Within PBEsol, Ba2TiReO6 (space group Fm-3m) is found to have an enthalpy of formation of -2.69 eV/atom. Within MACE-MPA-0 (machine-learned potential), In2TeO (space group Ama2) (remark: doubtful: it relaxed to a cell whose proportions differ from the given one's by over 8%) is found to have an enthalpy of formation of -0.59 eV/atom. Fe2 Mn1 Ni9 (space group P4/mmm, #123) was studied in MS2 (remark: doubtful: it includes the strain energy of another functional's geometry), where its enthalpy of formation equals -0.12 eV/atom. Within PBE+U, Ni3SnO6 (space group R3) is found to have an enthalpy of formation of -1.32 eV/atom. Cu1 In2 Sn1 (space group Fm-3m, #225) was studied in PBEsol, where its enthalpy of formation equals 0.24 eV/atom. B2 Nb1 Ta1 (space group R-3m, #166) was studied in MACE-MPA-0 (machine-learned potential), where its enthalpy of formation equals -0.63 eV/atom. As1 Fe1 Mg1 (space group Pnma, #62) was studied in PBE, where its enthalpy of formation equals -0.29 eV/atom. Ga3 Lu1 O6 (space group Cm, #8) was studied in PBE+D3(BJ) (remark: doubtful: it includes the strain energy of another functional's geometry), where its enthalpy of formation equals -2.26 eV/atom. Within PET-MAD-S 1.6 (machine-learned potential), CaH2 (calcium hydride) (space group Fm-3m, #225) is found to have an enthalpy of formation of -0.64 eV/atom. As measured, CaH2 (Pnma) has a formation enthalpy of -186.2 kJ/mol (298 K). rutile tin dioxide was studied in rev-vdW-DF2, where its enthalpy of formation equals -1.89 eV/atom. Experimentally, SnO2 (P42/mnm) has a formation enthalpy of -577.6 kJ/mol (tetragonal, 298.15 K). Within PBEsol, AlNbO4 (aluminum niobate) (space group P-4m2, #115) is found to have an enthalpy of formation of -2.77 eV/atom. B1 Na1 Pt3 (space group P6/mmm, #191) was studied in PBE, where its enthalpy of formation equals -0.44 eV/atom.